Task: estimate the PET-OMAD-S (machine-learned potential) result for trigonal Cu$_2$LaP$_2$ (P$\bar{3}$m1).
Answer: bulk modulus 99 GPa

Task: estimate the DFT (PBEsol) result for monoclinic Ag$_2$AuPt (C2/m).
Answer: bulk modulus 171 GPa